With HSE, we obtain for a complex of a Zr-on-Al substitution and a Hf-on-Al substitution (ZrAl–HfAl) in wurtzite AlN (P6<sub>3</sub>mc) (charge 0, spin 1, about Cs symmetry, nucleus: Al with 4 N at 1.82 to 1.90 Å, 3.22 Å from the atom with the most spin, mean of 2 alike) (remark: the ground state is unsure) a ²⁷Al nuclear quadrupole coupling constant (NQCC) of 2.97 MHz, a nuclear quadrupole coupling asymmetry η of 0.81, a site spin magnetisation (Voronoi-cell integration) of 0.015 electrons, a s-orbital spin population in the atom's PAW sphere of 0.003 electrons, a site-projected net spin of p character (PAW sphere) of 0.005 electrons and an atomic d spin population ρ<sub>d</sub> (PAW sphere) of 0.002 electrons.

With HSE, we obtain for a complex of a Zn-on-Al substitution and a Ga-on-Al substitution (ZnAl–GaAl) in α-Al<sub>2</sub>O<sub>3</sub> (R-3c) (charge 0, spin 1/2, about C1 symmetry, nucleus: Al with 6 O at 1.83 to 1.98 Å, 1.88 Å from the atom with the most spin) (remark: HSE06, which gave the structure, may spread the hole too far) a ²⁷Al nuclear quadrupole coupling constant (NQCC) of -2.39 MHz, a nuclear quadrupole coupling asymmetry η of 0.32, a site spin magnetisation (Voronoi-cell integration) of -0.006 electrons, a s-orbital spin population in the atom's PAW sphere of -0.002 electrons, a site-projected net spin of p character (PAW sphere) of -0.004 electrons and an atomic d spin population ρ<sub>d</sub> (PAW sphere) of -0.001 electrons.